According to r2SCAN+rVV10, Nb2CdC [R-3m, No. 166] has a density of 8.26 g/cc, an energy relative to competing phases of 53 meV/atom, a cohesive energy E_c of 6.05 eV atom⁻¹ and an electronic density of states at the Fermi level N(E_F) of 0.47 per eV per atom.

According to r2SCAN+rVV10, Pt3HgIn2 [P-6m2] has a cell volume per atom of 20.4 A^3/atom.